Formula	Theory	Remark	Result
film of cubic MgAg(110) on ε-GaSe(0001)	r²SCAN+rVV10	this method failed a lab check: work of separation	work of separation per unit area 0.365 J/m²
film of rock-salt KI(110) on rhombohedral Ga₇Te₁₀(011̄2), fit 2	r²SCAN+rVV10	-	work of separation per unit area 0.382 J/m²; shortest film–substrate distance 2.62 Å; interfacial dipole shift -0.846 eV
film of rock-salt MgO(100) on tetragonal GeO₂(100)	r²SCAN+rVV10	-	work of separation per unit area 0.840 J/m²; shortest film–substrate distance 1.97 Å; interfacial dipole shift -3.08 eV
film of fcc Co(100) on fluorite-type HgF₂(100)	r²SCAN+rVV10	this method failed a lab check: work of separation	work of separation per unit area 2.66 J/m²
Fm-3m NaBr(100) on I-42d AgGaS2(101)	r²SCAN+rVV10	-	work of separation per unit area 0.267 J/m²; shortest film–substrate distance 2.84 Å; interfacial dipole shift -0.458 eV
film of fcc Al(111) on L12 NbRh₃(111)	r²SCAN+rVV10	-	work of separation per unit area 4.92 J/m²; shortest film–substrate distance 2.51 Å; Φ(Al) − Φ(NbRh₃) -0.981 eV
film of rhombohedral CdCN₂(112̄0) on cubic SiGe(110)	r²SCAN+rVV10	-	work of separation per unit area 1.52 J/m²; shortest film–substrate distance 1.80 Å; interfacial dipole shift -1.56 eV
film of cubic KCl(100) on hexagonal GaN(101̄0)	r²SCAN+rVV10	-	work of separation per unit area 0.408 J/m²; shortest film–substrate distance 2.50 Å; interfacial dipole shift -1.70 eV
Pnma SrZrO3(010) on Pnma CaZrO3(010)	r²SCAN+rVV10	-	work of separation per unit area 2.97 J/m²; shortest film–substrate distance 2.09 Å; interfacial dipole shift 1.12 eV
film of hexagonal WN(0001) on CsCl-type LiTl(111)	r²SCAN+rVV10	-	work of separation per unit area 3.68 J/m²; shortest film–substrate distance 1.97 Å; Φ(WN) − Φ(LiTl) 4.04 eV
Fm-3m VN(100) on F-43m ZnSe(110), fit 2	r²SCAN+rVV10	this method failed a lab check: work of separation	work of separation per unit area 0.518 J/m²
film of fcc Cu(110) on cubic CsCl(110)	r²SCAN+rVV10	this method failed a lab check: work of separation	work of separation per unit area 0.460 J/m²
film of rhombohedral Al₂O₃(112̄3) on rhombohedral RbNdO₂(101̄4)	r²SCAN+rVV10	-	work of separation per unit area 1.78 J/m²; shortest film–substrate distance 1.75 Å; interfacial dipole shift 2.75 eV
film of hexagonal ZrB₂(112̄0) on hexagonal GaN(112̄0), fit 3	r²SCAN+rVV10	this method failed a lab check: work of separation	work of separation per unit area 2.85 J/m²
film of rutile RuO₂(100) on orthorhombic Hf₃AlN(001), fit 2	r²SCAN+rVV10	-	work of separation per unit area 5.86 J/m²; shortest film–substrate distance 1.91 Å; Φ(RuO₂) − Φ(Hf₃AlN) 2.09 eV
Ni(001) on an Al-terminated LiAlO₂(101) (γ-LiAlO2 structure) substrate	r²SCAN+rVV10	this method failed a lab check: a work of adhesion's change between two substrates	interface separation energy 1.75 J/m²; W_adh (upper limit 2 × metal surface energy) 1.75 J/m²; contact angle 113 deg
film of bcc K(100) on rock-salt MgO(100)	r²SCAN+rVV10	this method failed a lab check: work of separation	work of separation per unit area 0.200 J/m²
Fm-3m PbTe(100) on Fm-3m Mg2Sn(110)	r²SCAN+rVV10	-	work of separation per unit area 0.844 J/m²; shortest film–substrate distance 2.92 Å; interfacial dipole shift -0.280 eV
film of orthorhombic ZrGe₂(021) on cubic HfN(100)	r²SCAN+rVV10	-	work of separation per unit area 1.87 J/m²; shortest film–substrate distance 2.52 Å; Φ(ZrGe₂) − Φ(HfN) 2.64 eV
film of cubic CdS(110) on zinc-blende ZnTe(110)	r²SCAN+rVV10	-	work of separation per unit area 1.03 J/m²; shortest film–substrate distance 2.33 Å; interfacial dipole shift 0.0376 eV
R-3c InF3(01-12) on P63mc ZnO(11-20)	r²SCAN+rVV10	-	work of separation per unit area 1.74 J/m²; shortest film–substrate distance 2.04 Å; interfacial dipole shift 1.21 eV
Pm-3m HfIr3(100) on F-43m InAs(100)	r²SCAN+rVV10	this method failed a lab check: work of separation	work of separation per unit area 3.51 J/m²
film of hexagonal Ru(0001) on tetragonal MgF₂(101)	r²SCAN+rVV10	this method failed a lab check: work of separation	work of separation per unit area 0.823 J/m²
film of fcc Cu(100) on hexagonal NbN(101̄0)	r²SCAN+rVV10	-	work of separation per unit area 2.39 J/m²; shortest film–substrate distance 1.98 Å; Φ(Cu) − Φ(NbN) -1.01 eV